Calculated properties

single Cu adatom at an A-type step on Cu(111) with Al in every other edge site | PBEsol (remark: the same calculation in r2SCAN+rVV10 missed its lab check on metal adatoms; the added element's arrangement is assumed) | energy change on adsorbing a free atom at the step's foot (negative if bound): -3.853 eV
single Cu adatom at a densely packed step edge of Ir(100) | r²SCAN+rVV10 (remark: this method missed its lab check on metal adatoms) | energy change on adsorbing a free atom at the step's foot (negative if bound): -4.686 eV
single Rh adatom at an A-type step on Rh(111) with Cu in every other edge site | RPBE (remark: the same calculation in r2SCAN+rVV10 missed its lab check on metal adatoms; the added element's arrangement is assumed) | energy change on adsorbing a free atom at the step's foot (negative if bound): -4.582 eV
single Mo adatom at a close-packed Mo(110) step with Ru occupying half of the edge sites in alternation | PBEsol (remark: the same calculation in r2SCAN+rVV10 missed its lab check on metal adatoms; the added element's arrangement is assumed) | energy change on adsorbing a free atom at the step's foot (negative if bound): -6.496 eV